Computed values

compound, space group, theory, cell volume per atom [A^3/atom]
F5 Tl2, "C2/c, #15", r²SCAN, 13.9
ZnScCrO4, Imma, r2SCAN+U, 11.1